crystal; case; functional; remark; result
atomic F adsorbed on Al/Cu-terminated η2-CuAl(001) (axes b < c < a); -; detailed balance with unit sticking on RPBE//rev-vdW-DF2; the same calculation in rev-vdW-DF2 missed its lab check on binding energies; "desorption rate constant at 200 °C, log10(k/s⁻¹) -42.7; desorption rate constant at 300 °C, log10(k/s⁻¹) -32.8; desorption rate constant at 400 °C, log10(k/s⁻¹) -25.8"
atomic F surface species on the Al-terminated (100) face of NiAl; -; detailed balance with unit sticking on RPBE//rev-vdW-DF2; the same calculation in rev-vdW-DF2 missed its lab check on binding energies; "desorption rate constant at 200 °C, log10(k/s⁻¹) -44.9; desorption rate constant at 300 °C, log10(k/s⁻¹) -34.6; desorption rate constant at 400 °C, log10(k/s⁻¹) -27.3"
C(CO)CHCHCHCH ring adsorbed on Rh(100); -; detailed balance with unit sticking on rev-vdW-DF2; this method missed its lab check on binding energies; "desorption rate constant at 200 °C, log10(k/s⁻¹) -23.1; desorption rate constant at 300 °C, log10(k/s⁻¹) -15.8; desorption rate constant at 400 °C, log10(k/s⁻¹) -10.8"
CH3NCH2 adsorbed on Al/Cu-terminated θ-CuAl2(101); -; detailed balance with unit sticking on r2SCAN+rVV10//rev-vdW-DF2; the same calculation in rev-vdW-DF2 missed its lab check on binding energies; "desorption rate constant at 200 °C, log10(k/s⁻¹) -0.3; desorption rate constant at 300 °C, log10(k/s⁻¹) 2.9; desorption rate constant at 400 °C, log10(k/s⁻¹) 5.1"
Al(N(CH3)2)2(Me-amd) adsorbed on Al-terminated RuAl(100); Me-amd: N,N'-dimethylacetamidinate; detailed balance with unit sticking on r2SCAN+rVV10//rev-vdW-DF2; the same calculation in rev-vdW-DF2 missed its lab check on binding energies; "desorption rate constant at 300 °C, log10(k/s⁻¹) -2.0; desorption rate constant at 400 °C, log10(k/s⁻¹) 1.8"
CH3NCCH2 adsorbed on Al-terminated Ni2Al3(10-11); -; detailed balance with unit sticking on optB88-vdW//rev-vdW-DF2; the same calculation in rev-vdW-DF2 missed its lab check on binding energies; "desorption rate constant at 200 °C, log10(k/s⁻¹) -15.3; desorption rate constant at 300 °C, log10(k/s⁻¹) -9.3; desorption rate constant at 400 °C, log10(k/s⁻¹) -5.2"